DFT results

compound & symmetry & case & method & result & observed \\
\hline
scandium orthoaluminate & R-3 & - & HSEsol & calculated widest gap near the Fermi level 6.432 eV; calculated gap between filled and empty levels 6.432 eV & - \\
cubic zinc monoselenide & - & (110) facet, film thickness 8.0 Å & HSE06@PBE & calculated band gap 2.91 eV & bulk ZnSe (zincblende, F-43m): band gap = 2.67 eV \\